First-principles data

Task: estimate the rev-vdW-DF2//r2SCAN+rVV10 result for (cyclopentadienyl)tris(dimethylamido)hafnium adsorbed on a full inhibitor layer of 1,2,4-triazole (bound by triazole → C2H3N3*; 2.7 per nm²), less one molecule per cell, on clean W(110) surface (lateral cell area: 1.48 nm²) (remark: not checked against measurements).
Answer: molecular adsorption energy (negative if bound) -2.13 eV